{"compound": "NiRh2", "space_group": "I4/mmm", "method": "r2SCAN", "remark": "the magnetic order is undecided", "largest atomic moment [μB]": 1.02, "magnetisation [T]": 0.76, "size of the spin polarisation at Fermi level [%]": 1, "lead of parallel spins over the best other order [meV per magnetic atom]": 2}
{"compound": "tetragonal TiPd₅Si", "space_group": "P4/mmm, tetragonal", "method": "r2SCAN+rVV10", "remark": "the magnetic order is undecided", "largest atomic moment [μB]": 0.16, "magnetisation [T]": 0.02, "size of the spin polarisation at Fermi level [%]": 49, "lead of parallel spins over the best other order [meV per magnetic atom]": 0.0}
{"compound": "orthorhombic Cs₁₂FeIr₃F₂₈", "space_group": "Immm, orthorhombic", "method": "HSE06", "remark": "the magnetic order is undecided", "largest atomic moment [μB]": 4.12, "magnetisation [T]": 0.01, "lead of parallel spins over the best other order [meV per magnetic atom]": 0.0}
{"compound": "tetragonal HoTi₂Al₄", "space_group": "I4/mmm, tetragonal", "method": "r2SCAN", "remark": "4f moments left out", "largest atomic moment [μB]": 0.66, "magnetisation [T]": 0.00, "size of the spin polarisation at Fermi level [%]": 0.00, "lead of parallel spins over the best other order [meV per magnetic atom]": -11}
{"compound": "triclinic Y₆Bi₁₇PtO₃₆", "space_group": "P1, triclinic", "method": "r2SCAN", "remark": "the magnetic order is undecided", "largest atomic moment [μB]": 0.34, "magnetisation [T]": 0.01, "lead of parallel spins over the best other order [meV per magnetic atom]": 0.0}
{"compound": "triclinic Mg₇OsBe₈Si₁₆P₃₂", "space_group": "P1, triclinic", "method": "r2SCANh", "remark": "the magnetic order is undecided", "largest atomic moment [μB]": 0.56, "magnetisation [T]": 0.02}
{"compound": "orthorhombic Sm₃Ga₄", "space_group": "Immm, orthorhombic", "method": "r2SCAN", "remark": "4f moments left out; the magnetic order is undecided", "largest atomic moment [μB]": 0.13, "magnetisation [T]": 0.05, "size of the spin polarisation at Fermi level [%]": 24}
{"compound": "orthorhombic neodymium chromite", "lab value": "ordered moment 2.6 μB (orthorhombic perovskite, for Cr, neutron diffraction)", "method": "r2SCAN", "remark": "4f moments left out", "largest atomic moment [μB]": 2.34, "magnetisation [T]": 0.00, "lead of parallel spins over the best other order [meV per magnetic atom]": -58}
{"compound": "orthorhombic Nb₃V", "space_group": "Cmcm, orthorhombic", "method": "r2SCAN", "largest atomic moment [μB]": 1.43, "magnetisation [T]": 0.00, "size of the spin polarisation at Fermi level [%]": 0.00, "lead of parallel spins over the best other order [meV per magnetic atom]": -30}
{"compound": "tetragonal Ni₈Si", "space_group": "I4/mmm, tetragonal", "method": "r2SCAN", "largest atomic moment [μB]": 0.58, "magnetisation [T]": 0.48, "size of the spin polarisation at Fermi level [%]": 46, "lead of parallel spins over the best other order [meV per magnetic atom]": 25}
{"compound": "wolframite-type manganese molybdate", "method": "r2SCAN+rVV10", "largest atomic moment [μB]": 3.92, "magnetisation [T]": 0.00, "lead of parallel spins over the best other order [meV per magnetic atom]": -39}
{"compound": "tetragonal Mn₅GeB₂", "space_group": "I4/mcm, tetragonal", "method": "r2SCAN", "largest atomic moment [μB]": 2.65, "magnetisation [T]": 1.44, "size of the spin polarisation at Fermi level [%]": 25, "lead of parallel spins over the best other order [meV per magnetic atom]": 39}
{"compound": "triclinic Bi₇NbSi₈O₂₈", "space_group": "P1, triclinic", "method": "HSEsol", "largest atomic moment [μB]": 0.91, "magnetisation [T]": 0.04}
{"compound": "triclinic Hf₁₄ZrVO₃₂", "space_group": "P1, triclinic", "method": "r2SCAN", "remark": "the magnetic order is undecided", "largest atomic moment [μB]": 0.81, "magnetisation [T]": 0.02, "lead of parallel spins over the best other order [meV per magnetic atom]": 0.0}
{"compound": "Sr6Cd5", "space_group": "Immm", "method": "r2SCAN", "largest atomic moment [μB]": 0.08, "magnetisation [T]": 0.01, "size of the spin polarisation at Fermi level [%]": 3}
{"compound": "trigonal TiIrZn", "space_group": "P-3m1, trigonal", "method": "r2SCAN", "largest atomic moment [μB]": 0.50, "magnetisation [T]": 0.00, "size of the spin polarisation at Fermi level [%]": 0.00, "lead of parallel spins over the best other order [meV per magnetic atom]": -21.7}